PBEsol (partly with r2SCAN force constants) + T-matrix and Boltzmann transport predicts that Cr at the C position in 4H-silicon carbide (Cr_C at the k site of the 4H polytype, relaxed off-site to a vacancy-interstitial-like geometry, q = +1, 3 unpaired electrons, 1×10²⁰ defects cm⁻³, without phonon-carrier scattering, isotropic average) (remark: the same calculation in r2SCAN missed its lab check on dopants that give free carriers; the defect's scattering is probably a little low; leaves out scattering by the defect's spin or reorientation; from a small supercell, whose images affect the defect strongly) has a κph at T = 200 K of 209 W/m·K, a κph at T = 400 K of 102 W/m·K and a κph at T = 600 K of 73.1 W/m·K.